First-principles data

r2SCAN with HSE06 band edges predicts that the Li_{Al} defect in cubic Ga3AlP4 (gallium aluminum phosphide) in P-43m, #215 (alloy with ordered site occupancies, growth conditions best suited to forming the defect, μ_Li − μ_Li(elemental) = -1.19 eV, μ_Al − μ_Al(elemental) = -1.38 eV) (remark: not checked against measurements) has an E_form at the VBM (q = +3) of 2.73 eV, an E_form at the VBM (q = +2) of 2.87 eV, an E_form at the VBM (q = +1) of 2.88 eV, an E_form at the VBM (q = -2) of 3.77 eV and a defect formation energy E^f for a mid-gap Fermi level of 1.49 eV.

r2SCAN with HSE06 band edges gives Mn on Hf's site in HfZrO4 in P-1 (an ordered alloy, in the growth that favours it most, with chemical potentials relative to the elements of -4 eV for Mn and -9.21 eV for Hf) (remark: a lower state may be missing; not checked against measurements) an E_form at the VBM (q = +3) of 0.61 eV.